Simulation summary

clean m-HfO2(-111), etch step *Hf + *OH + HCl(g) → *Hf-Cl + H2O(g) (HCl turning OH into H2O; once the site has reacted with 1 HCl), simulation cell with a 1.31 nm² cross-section parallel to the surface
functional: r²SCAN+rVV10
remark: not checked against measurements; a barrierless path may exist
intrinsic barrier from the adsorbed state: 0.13 eV
transition-state energy vs. reactants at infinite separation: -0.43 eV
reverse activation barrier relative to the adsorbed products: 0.47 eV

silicon (100) surface in the 2×1 reconstruction with one hydrogen atom at each end of every dimer, etch step (*Si)2(*SiH)CH + HCl(g) → (*Si)(*SiH)CH2 + *SiCl (HCl breaking the C-Si back bond; C in place of the reacting Si atom), computational cell spanning 1.18 nm² in the surface plane
functional: RPBE//r²SCAN+rVV10
remark: r2SCAN+rVV10 missed its lab check on barriers
ΔE‡ relative to the adsorbed reactants: 1.47 eV
relative TS energy (separated reactants = 0): 1.60 eV
reverse barrier: 1.26 eV
overall activation energy (maximum energy increase from any state to any subsequent state): 1.60 eV